Computed values

formula & space group & system & functional & remark & result \\
\hline
Ag2CuSi & P4/mmm & - & HSE06 hybrid DFT & - & DOS near E_F (about ±0.2 eV) 0.271 states/eV per atom; average Fermi velocity 10.24 10⁵ m/s \\
CNbZr2 & P-6m2 & - & BEEF-vdW & - & DOS near E_F (about ±0.2 eV) 1.029 states/eV per atom \\
Au6TaV & Cmmm & - & AM05 & - & DOS near E_F (about ±0.2 eV) 0.763 states/eV per atom; near-E_F spin polarization 49.22 %; largest single-site spin moment (m_max) 2.145 Bohr magnetons \\
TaNbW4Mo2 & P-4m2 & - & r²SCAN+D3(BJ) & - & DOS near E_F (about ±0.2 eV) 0.391 states/eV per atom \\
Zr4AuCu & Cmmm & - & r2SCAN meta-GGA & - & DOS near E_F (about ±0.2 eV) 0.570 states/eV per atom; direction-averaged Drude plasma frequency 3.343 eV; product of resistivity and electron mean free path, averaged over directions 18.84 10⁻¹⁶ Ω m² \\
AuPd2V & P4/mmm & -0.75% uniaxial strain along [100] & TM & - & DOS near E_F (about ±0.2 eV) 0.860 states/eV per atom; average Fermi velocity 4.192 10⁵ m/s; energy relative to the unstrained structure 0.820 meV per atom; tension-positive uniaxial stress -2.094 GPa \\
Cl5Fr2OW & I4mm & at 4 GPa & r2SCAN meta-GGA & - & DOS near E_F (about ±0.2 eV) 0.406 states/eV per atom \\
Au2CuTa & P4/mmm & - & mBEEF & - & DOS near E_F (about ±0.2 eV) 0.470 states/eV per atom; average Fermi velocity 7.126 10⁵ m/s \\
ordered Zr0.5Hf0.5Zn2 & F-43m & - & HSE06 hybrid DFT & - & DOS near E_F (about ±0.2 eV) 1.037 states/eV per atom \\
AlNi2Pd & P4/mmm & -1.5% uniaxial strain along [001], other dimensions held & r2SCAN meta-GGA & - & DOS near E_F (about ±0.2 eV) 0.594 states/eV per atom; average Fermi velocity 3.331 10⁵ m/s; near-E_F spin polarization -64.40 %; largest single-site spin moment (m_max) 0.438 Bohr magnetons; energy relative to the unstrained structure 2.306 meV per atom; tension-positive uniaxial stress -4.140 GPa \\
Co2P2Zr & I4/mmm & - & DFT-LDA & - & DOS near E_F (about ±0.2 eV) 0.475 states/eV per atom; near-E_F spin polarization -8.59 %; largest single-site spin moment (m_max) 0.509 Bohr magnetons \\
ordered In1.5Al0.5AsBi & P3m1 & on the lattice of In3AlAs2Sb2 & mTASK & - & DOS near E_F (about ±0.2 eV) 0.032 states/eV per atom \\
ZrPtS4 & Cm & - & r2SCAN meta-GGA & - & DOS near E_F (about ±0.2 eV) 0.290 states/eV per atom \\
AgBiEu & P63mc & - & mBEEF & - & DOS near E_F (about ±0.2 eV) 0.153 states/eV per atom; near-E_F spin polarization 93.78 %; largest single-site spin moment (m_max) 6.751 Bohr magnetons \\
CdInLi2 & F-43m & - & DFT (PBEsol) & - & DOS near E_F (about ±0.2 eV) 0.254 states/eV per atom; average Fermi velocity 10.93 10⁵ m/s; direction-averaged Drude plasma frequency 6.705 eV; product of resistivity and electron mean free path, averaged over directions 12.43 10⁻¹⁶ Ω m² \\
AuGaZn & P-62m & - & DFT-LDA & - & DOS near E_F (about ±0.2 eV) 0.297 states/eV per atom \\
AuGa2Zr & P4/mmm & - & DFT (PBEsol) & - & DOS near E_F (about ±0.2 eV) 0.356 states/eV per atom; average Fermi velocity 6.455 10⁵ m/s; Hill-averaged shear modulus G_H 55.47 GPa; Young's modulus (Voigt–Reuss–Hill average) 145.7 GPa; elastic modulus C11 189.3 GPa; elastic modulus C12 113.2 GPa \\
Ta4FeCo & I422 & +3% shear strain between [110] and [001] & HSE06 hybrid DFT & - & DOS near E_F (about ±0.2 eV) 0.652 states/eV per atom; energy relative to the unstrained structure 2.912 meV per atom; shear component of the stress tensor 2.026 GPa \\
Co4ScZr & F-43m & - & WC & - & DOS near E_F (about ±0.2 eV) 1.079 states/eV per atom \\
InGaAsSb & P4mm & -0.75% biaxial strain in the (001) plane & DFT-LDA & - & DOS near E_F (about ±0.2 eV) 0.370 states/eV per atom; average Fermi velocity 8.071 10⁵ m/s; energy relative to the unstrained structure 0.969 meV per atom; half-trace of the in-plane stress tensor (compression negative) -0.785 GPa \\
Mg2NbPd3 & P4/mmm & +1% biaxial strain in the (100) plane & HSE06 hybrid DFT & - & DOS near E_F (about ±0.2 eV) 0.355 states/eV per atom; energy relative to the unstrained structure 1.680 meV per atom; half-trace of the in-plane stress tensor (compression negative) 1.842 GPa \\
Ba3La & P4/mmm & - & DFT-LDA & doubtful & DOS near E_F (about ±0.2 eV) 1.161 states/eV per atom \\
Ag2AlCa2 & Immm & - & DFT (PBEsol) & - & DOS near E_F (about ±0.2 eV) 0.469 states/eV per atom; Hill-averaged shear modulus G_H 24.15 GPa; Young's modulus (Voigt–Reuss–Hill average) 63.01 GPa; Voigt-Reuss-Hill Poisson ratio ν_VRH 0.305; polycrystalline longitudinal sound velocity 4.321 km s⁻¹; transverse sound velocity v_t of the polycrystalline aggregate 2.291 km s⁻¹ \\
Zr5Pt3 & P-4m2 & - & DFT (PBEsol) & - & DOS near E_F (about ±0.2 eV) 0.749 states/eV per atom; Hill-averaged shear modulus G_H 62.28 GPa; Young's modulus (Voigt–Reuss–Hill average) 165.7 GPa; elastic modulus C11 265.1 GPa; elastic modulus C12 102.3 GPa; elastic modulus C13 102.8 GPa \\